Computed values

At the rVV10 level, BiLaH₂I₄ (space group No. 12) shows a mean Bi-site bond distance (CN = 3) of 2.380 Å.